PBEsol gives Nb substituting for Zr in Zr2Co3Si4 (P21/c) (1 in 8) an electronic density of states near the Fermi level (within about 0.4 eV) of 0.545 states/eV per atom.
r2SCAN gives Se substituting for Te in Y2TeS (R3m) (1 in 13) (remark: doubtful: the average over energy may be far from the value at the Fermi level itself, and can even change the other way) an electronic density of states near the Fermi level (within about 0.4 eV) of 0.289 states/eV per atom.
SOGGA gives β-AuTi3 (No. 223) an electronic density of states near the Fermi level (within about 0.4 eV) of 1.118 states/eV per atom.
r2SCAN gives the neutral Te vacancy (next to 1 Sn and 3 V) in SnCrV3Te8 (No. 160) (26-atom host supercell) an electronic density of states near the Fermi level (within about 0.4 eV) of 0.415 states/eV per atom, a spin polarisation of the electronic states near the Fermi level of 68.37 %, a net spin magnetization integrated over the cell of 17.75 μB and a highest spin magnetic moment among all atomic sites of 3.381 μB.
r2SCAN+SOC gives the neutral C vacancy (site 4 of 4) in ordered W0.5Mo1.5C (No. 3) (24-atom host supercell) an electronic density of states near the Fermi level (within about 0.4 eV) of 0.536 states/eV per atom.
r2SCAN+rVV10 gives InY2LaO (No. 123) an electronic density of states near the Fermi level (within about 0.4 eV) of 0.646 states/eV per atom.
HSE06 predicts that CoIrLaO6 (No. 149) has an electronic density of states near the Fermi level (within about 0.4 eV) of 0.005 states/eV per atom and a highest spin magnetic moment among all atomic sites of 1.343 μB.
PBEsol gives the neutral Zn vacancy in ZnCo3 (No. 187) (36-atom host supercell) an electronic density of states near the Fermi level (within about 0.4 eV) of 0.988 states/eV per atom, a spin polarisation of the electronic states near the Fermi level of -42.62 % and a highest spin magnetic moment among all atomic sites of 1.605 μB.
BLYP gives TiWO4 (No. 26) an electronic density of states near the Fermi level (within about 0.4 eV) of 0.497 states/eV per atom.
r2SCAN+SOC gives Ag-site Zn in Ag2Pd7Ba3 (No. 12) (1 in every 6 substituted) an electronic density of states near the Fermi level (within about 0.4 eV) of 0.265 states/eV per atom.
TM gives neutral antisite Te on the Pd sublattice (6-fold site) in Pd7MgAs2Te2 (No. 139) (24-atom host supercell) an electronic density of states near the Fermi level (within about 0.4 eV) of 0.398 states/eV per atom.
HSE06 predicts that Pt-site Sn in B20 AlPt (1 in every 16 substituted) has an electronic density of states near the Fermi level (within about 0.4 eV) of 0.194 states/eV per atom.
r2SCAN+D3(BJ) predicts that S-site O (site 3 of 4) in MoWTa2S8 (No. 44) (1 in every 16 substituted) has an electronic density of states near the Fermi level (within about 0.4 eV) of 0.284 states/eV per atom.
r2SCAN predicts that Al2FeMn3B4 (No. 8) (remark: doubtful) has an electronic density of states near the Fermi level (within about 0.4 eV) of 0.314 states/eV per atom, a spin polarisation of the electronic states near the Fermi level of 18.61 %, a highest spin magnetic moment among all atomic sites of 1.738 μB and an excess enthalpy over a mechanical mixture of Cmmm Mn2AlB2 and Cmmm Fe2AlB2 of -7.621 meV per atom.
rev-vdW-DF2 gives PtSn2NbTe7Se (No. 6) an electronic density of states near the Fermi level (within about 0.4 eV) of 0.574 states/eV per atom.
r2SCAN predicts that SnInCu (No. 166) has an electronic density of states near the Fermi level (within about 0.4 eV) of 0.353 states/eV per atom.
PBEsol predicts that the neutral Co vacancy (next to 2 Al, 8 Co and 2 Ni) in Al5Ni2Co5 (No. 5) (36-atom host supercell) has an electronic density of states near the Fermi level (within about 0.4 eV) of 0.965 states/eV per atom, a spin polarisation of the electronic states near the Fermi level of -36.82 %, a net spin magnetization integrated over the cell of 13.97 μB and a highest spin magnetic moment among all atomic sites of 1.416 μB.
r2SCAN gives Pd-site Fe (next to 8 Mg, 1 Ni and 5 Pd) in NiPd4Mg5 (No. 123) (1 in every 16 substituted) an electronic density of states near the Fermi level (within about 0.4 eV) of 0.360 states/eV per atom, a spin polarisation of the electronic states near the Fermi level of -7.28 %, a net spin magnetization integrated over the cell of 3.646 μB and a highest spin magnetic moment among all atomic sites of 3.131 μB.
PBEsol predicts that the neutral Pd vacancy in Ga2PdIrLa (No. 129) (30-atom host supercell) has an electronic density of states near the Fermi level (within about 0.4 eV) of 0.674 states/eV per atom.
HSE06 gives neutral antisite Au on the Sb sublattice in In2Au4SbBi (No. 139) (32-atom host supercell) an electronic density of states near the Fermi level (within about 0.4 eV) of 0.339 states/eV per atom.
MS-PBEl predicts that Ni6PtGe (No. 187) has an electronic density of states near the Fermi level (within about 0.4 eV) of 1.012 states/eV per atom, a spin polarisation of the electronic states near the Fermi level of -45.70 % and a highest spin magnetic moment among all atomic sites of 0.576 μB.
EV93 predicts that ScHfAs (P4/nmm) has an electronic density of states near the Fermi level (within about 0.4 eV) of 0.750 states/eV per atom.
r2SCAN gives the neutral Al vacancy (next to 3 Al, 12 Co and 1 Nb) in Al2Co8NbTa (No. 156) (36-atom host supercell) an electronic density of states near the Fermi level (within about 0.4 eV) of 0.950 states/eV per atom, a spin polarisation of the electronic states near the Fermi level of -36.06 %, a net spin magnetization integrated over the cell of 38.01 μB and a highest spin magnetic moment among all atomic sites of 1.847 μB.
r2SCAN predicts that a neutral V-on-In antisite in V2Ru3In (P4/mmm) (24-atom cell) has an electronic density of states near the Fermi level (within about 0.4 eV) of 0.902 states/eV per atom, a spin polarisation of the electronic states near the Fermi level of 28.77 %, a net spin magnetization integrated over the cell of 4.596 μB and a highest spin magnetic moment among all atomic sites of 1.700 μB.